Simulation summary

monoclinic HfO$_2$ (space group P2$_1$/c), vacancy–Sn defect pair (V$_{\mathrm{O}}$–Sn$_{\mathrm{Hf}}$), on the O site with 3 Hf neighbours at a mean 2.08 Å, net spin 0 μB at charge +2 and 1 μB at charge +1, in a metastable form at charge +1 by DD-r²SCAN (remark: one charge is never the lowest (negative U)) => mass-weighted displacement ΔQ between the charge states (+2/+1) 4.01 amu^½ Å, largest displacement of an atom between the charge states (+2/+1) 0.45 Å